DFT results

Task: estimate the DFT-r2SCAN result for the (010) surface of Cd4HgS3Se2 (R3m) (6.3 Å film).
Answer: electron affinity χ 4.2 eV